| Compound | System | Theory | Remark | Result |
|---|---|---|---|---|
| reduced-density amorphous InGaZnO4 (ρ = 4.75 g cm⁻³) | In atom (bonded to 5 O at 2.04 to 2.23 Å) (the higher in coupling of 2 such), defect-free, quenched sample 8 | r²SCAN | such values missed their lab check, which had only other elements; a learned potential made the glass | QCC C_Q for In-115 190 MHz; EFG asymmetry parameter η 0.88 |
| glassy In2O3 | In atom (bonded to 6 O; 3.78 Å from the defect) at an O vacancy holding two H (charge +2; as one H on metal and a hydroxyl; the missing O was bonded to 4 In; nearest metals In at 2.0 Å, In at 2.1 Å, In at 2.7 Å, In at 2.8 Å and In at 3.8 Å) | HSE06 on r2SCAN geometries | such values missed their lab check, which had only other elements; a learned potential made the glass | QCC C_Q for In-115 162 MHz |